Q: What does r2SCAN+rVV10 give for h-BN-like bulk GaN (layers kept flat) with 8.33% cation-site Mg and 8.33% anion-site O substitution (stress-free, one quasi-random Ga44Mg4N44O4 cell) (remark: not checked against measurements)?
A: The lattice constant a is 3.322 Å and the lattice constant c is 4.645 Å.

Q: What does LDA give for Hf0.25Zr0.75O2:Ce (Pca2₁, Ce on 6.25% of cation sites) (stress-free, one quasi-random Zr23Hf7Ce2O64 cell)?
A: The lattice constant a is 5.223 Å, the lattice constant b is 5.034 Å and the lattice constant c is 5.051 Å.

Task: estimate the LDA result for rutile TiO2 with 1 Ti replaced by Al and 1 O by F in a supercell of 8 formula units (lowest arrangement found, (101) film clamped to the lattice of IrO2, space group P1, the ideal rutile cell's axes) (remark: not checked against measurements; for one orientation of the dopants).
Answer: lattice constant a 4.591 Å, lattice constant b 4.440 Å, lattice constant c 2.921 Å, volume per formula unit 29.77 Å³ and largest deviation of a cell angle from 90° 0.7 degrees

Q: What does PBEsol give for sphalerite-type GaN with Ca and Zr occupying 12.5% and 12.5% of the cation sublattice, respectively (stress-free, one quasi-random Ga36Ca6Zr6N48 cell) (remark: not checked against measurements)?
A: The lattice constant a is 4.645 Å.

Task: estimate the LDA result for Al0.67Sc0.33N, layered hexagonal, buckling suppressed by constraint, Hf dopant on 6.25% and compensating V_cation on 2.08% of cation sites (stress-free, one quasi-random Al28Sc16Hf3N48 cell) (remark: not checked against measurements).
Answer: lattice constant a 3.439 Å and lattice constant c 4.261 Å

Q: What does PBEsol give for a (001) superlattice of anatase TiO2 and GeO2 (2 and 2 cation planes in turn, stress-free, space group P21/m, the ideal anatase cell's axes a ≤ b) (remark: not checked against measurements)?
A: The lattice constant a is 3.692 Å, the lattice constant b is 3.739 Å, the lattice constant c is 9.543 Å, the volume per formula unit is 32.93 Å³ and the largest deviation of a cell angle from 90° is 0.9 degrees.

Q: What does r2SCAN+rVV10 give for wurtzite AlN with Dy on 8.33% of the cation sites (stress-free, one quasi-random Al44Dy4N48 cell) (remark: not checked against measurements)?
A: The lattice constant a is 3.165 Å and the lattice constant c is 5.025 Å.

Task: estimate the RPBE result for Nb2AlC MAX phase.
Answer: lattice constant a 3.1332 Å and lattice constant c 14.0177 Å
Measurements on it find a = 3.1, c = 13.8 Å (MAX phase).

Task: estimate the PBEsol result for the polar o-phase of HfO2 (Pca2₁) ((011) film at +2% biaxial strain) (remark: not checked against measurements).
Answer: lattice constant a 5.333 Å, lattice constant b 5.023 Å and lattice constant c 5.060 Å

Task: estimate the LDA result for a periodic (111) heterostructure of alternating B1-phase MgO and BeO layers (1 and 1 cation planes in turn, stress-free, space group R32, pseudocubic axes a ≤ b ≤ c) (remark: not checked against measurements; the rock-salt cell is probably only metastable; the structure is a saddle, not a minimum).
Answer: lattice constant a 3.929 Å, lattice constant b 3.929 Å, lattice constant c 3.929 Å, volume per formula unit 15.16 Å³ and largest deviation of a cell angle from 90° 0.5 degrees

Q: What does r2SCAN+rVV10 give for a coherent rutile TiO2/HfO2 multilayer with periodic (101) stacking (1 and 1 cation planes in turn, stress-free, space group Pc, the ideal rutile cell's axes) (remark: not checked against measurements)?
A: The lattice constant a is 4.694 Å, the lattice constant b is 4.725 Å, the lattice constant c is 3.094 Å, the volume per formula unit is 34.31 Å³ and the largest deviation of a cell angle from 90° is 0.4 degrees.

Q: What does HSE06 give for wurtzite AlN co-doped with Be (16.7% of cation sites) and Ge (16.7% of cation sites) (stress-free, one quasi-random Al32Be8Ge8N48 cell) (remark: not checked against measurements)?
A: The lattice constant a is 3.066 Å and the lattice constant c is 4.928 Å.

Task: estimate the r2SCAN result for (Mg, Ti) co-doped layered hexagonal AlN with 8.33% Mg and 8.33% Ti on the cation sites, layers held flat (stress-free, one quasi-random Al40Mg4Ti4N48 cell) (remark: not checked against measurements).
Answer: lattice constant a 3.329 Å and lattice constant c 4.171 Å